First-principles data

compound & space group & theory & result & experiment \\
\hline
Bi (bismuth) & Im$\bar{3}$m & DFT (PBE) & theoretical density 11.02 g cm⁻³; average nearest-neighbor distance 3.445 Å; unit cell dimension a 3.978 Å; shortest Bi nearest-neighbor distance 3.445 Å & Bi (rhombohedral, R-3m): density 9.78 g/cm³ (293 K) \\
RuCoNiGe6 & C2/c & DFT (PBEsol) & theoretical density 7.828 g cm⁻³; average nearest-neighbor distance 2.438 Å; unit cell dimension a 6.975 Å; cell length b 12.13 Å; length of lattice vector c 6.975 Å; lattice parameter β (conventional cell) 109.8 ° & - \\
InB2As3 & P-6m2 & PBE+D3(BJ) & theoretical density 5.477 g cm⁻³; average nearest-neighbor distance 2.170 Å; unit cell dimension a 3.411 Å; length of lattice vector c 21.74 Å; average As-site bond length (3 nearest neighbors) 2.242 Å & - \\
TaWSe$_{2}$Te$_{2}$ & P3m1 & PBE+D3(BJ) & theoretical density 9.520 g cm⁻³; average nearest-neighbor distance 2.650 Å; unit cell dimension a 3.433 Å; length of lattice vector c 26.58 Å; average Ta-site bond length (6 nearest neighbors) 2.728 Å & - \\